DFT results

[r2SCAN on HSE06 geometries] rutile titanium dioxide (space group P42/mnm), Pd replacing Ti, charge -1, spin 1/2, about D2h symmetry, nucleus: Pd with 6 O at 2.02 to 2.11 Å, part of the defect and with the most spin (remark: transition-metal guests' couplings missed their lab check; the orbital term is left out, and may be large): Pd-105 anisotropic hf coupling b (A_parallel = a_iso + 2b) = -31.9 MHz
[PBEsol on HSE06 geometries] monoclinic HfO2 (space group P21/c), Pd on Hf's site, charge +2, spin 1, about C1 symmetry, nucleus: Pd with 6 O at 1.94 to 2.10 Å, part of the defect, 2.0 Å from the atom with the most spin (remark: transition-metal guests' couplings missed their lab check; the orbital term is left out, and may be large): Pd-105 anisotropic hf coupling b (A_parallel = a_iso + 2b) = 4.62 MHz